GdCuO3 (space group R-3c) by r²SCAN => N(E) within ~0.2 eV of E_F 0.232 states/eV per atom, spin polarisation in the vicinity of the Fermi level -2.31 %, maximum spin magnetic moment on a single atom 6.758 μ_B